(101)-oriented α-cristobalite SiO₂ with a single-silanol surface concentration of 4.9 × 10¹⁴ cm⁻², adsorbed product of the step O-H* + MgCp2 → O-Mg(C5H5)* + CpH, coverage 0.61 per nm² by r2SCAN on r2SCAN+rVV10 geometries (remark: the product may have lower forms) -> vacuum level (VL) shift due to the adsorbate, referenced to the adsorbate-free surface 0.03 eV
clean Si(100)-p(2×2) with buckled dimers, reacted GeH4 (split into GeH3 (on Si) and H (on Si)), coverage 0.85 per nm² by r2SCAN on r2SCAN+rVV10 geometries (remark: other products may be lower) -> vacuum level (VL) shift due to the adsorbate, referenced to the adsorbate-free surface -0.18 eV
hydroxylated monoclinic HfO2(-111), with 2.3 terminal OH and 2.3 bridging OH per nm², adsorbed product of the step O-H* + HfCp(NMe2)3 → O-Hf(NMe2)3* + CpH, coverage 0.76 per nm² by r2SCAN on r2SCAN+rVV10 geometries (remark: the product may have lower forms) -> vacuum level (VL) shift due to the adsorbate, referenced to the adsorbate-free surface -0.58 eV
β-Si₃N₄ (0001) with surface densities of 6.0 nm⁻² for NH₂ and 6.0 nm⁻² for NH, intact adsorbed AlMeCl2, coverage 0.67 per nm² by r2SCAN on r2SCAN+rVV10 geometries -> vacuum level (VL) shift due to the adsorbate, referenced to the adsorbate-free surface 1.22 eV
hydroxylated monoclinic ZrO2(-111), with 4.5 bridging OH per nm², reacted SiHCl3 (split into Cl2HSi (on O and Zr) and Cl (on Zr)), coverage 0.75 per nm² by r2SCAN on r2SCAN+rVV10 geometries (remark: other products may be lower) -> vacuum level (VL) shift due to the adsorbate, referenced to the adsorbate-free surface 0.90 eV
bare α-Al2O3(0001), reacted SiH2I2 (split into SiH (on O), H (on Al) and 2 × I (on Al)), coverage 0.73 per nm² by r2SCAN on r2SCAN+rVV10 geometries (remark: other products may be lower) -> vacuum level (VL) shift due to the adsorbate, referenced to the adsorbate-free surface 1.73 eV
bare amorphous InGaZnO4, reacted ZnMe2 (split into CH3Zn (on O) and CH3 (on In)), coverage 0.86 per nm² by r2SCAN on r2SCAN+rVV10 geometries (remark: one small patch, and a learned potential made the glass; other products may be lower) -> vacuum level (VL) shift due to the adsorbate, referenced to the adsorbate-free surface -0.43 eV